Simulation summary

sapphire (aluminium oxide), Tc_Al, charge 0, spin 1, about C1 symmetry, nucleus: Al with 6 O at 1.85 to 1.96 Å, 2.84 Å from the atom with the most spin | HSE06 (remark: the isotropic part lacks core polarization) | principal ²⁷Al hyperfine value (smallest in size) 4.58 MHz | principal ²⁷Al hyperfine value (middle in size) 4.69 MHz | principal ²⁷Al hyperfine value (largest in size) 7.00 MHz
aluminum nitride, Ge_Al-Ge_Al complex, charge +1, spin 1/2, about Cs symmetry, nucleus: Al with 4 N at 1.87 to 1.89 Å, 3.17 Å from the atom with the most spin, mean of 2 alike | HSE06 (remark: this charge is never the stable one; the isotropic part lacks core polarization) | principal ²⁷Al hyperfine value (smallest in size) -8.29 MHz | principal ²⁷Al hyperfine value (middle in size) -8.97 MHz | principal ²⁷Al hyperfine value (largest in size) -9.72 MHz